initially bare Al(111), then modified (added F: 3.6 per nm²), recoil ejection of AlF from the surface, kick along the outward normal to the group AlF as a whole with ligands that it shared with its neighbours, which has 8 Al-Al and 1 F-Al bonds to the surface and whose Al lies 3.72 Å below the highest atom, 0.83 nm² cell at 0 K, one trajectory after a recoil of 4.942 eV by r²SCAN molecular dynamics => rise of the AlF (at 155.97 fs) 3.51 Å, rise of the AlF (at 208.27 fs) 4.01 Å